Calculated properties

We ran r2SCAN+rVV10 on Sb4O5F2 (space group P21/c) and found that its E_above_hull is 45 meV atom⁻¹, its cohesive energy Ec is 4.15 eV atom⁻¹, its theoretical density is 5.18 g/cm³ and its formation enthalpy with spin-orbit coupling is -1.661 eV atom⁻¹.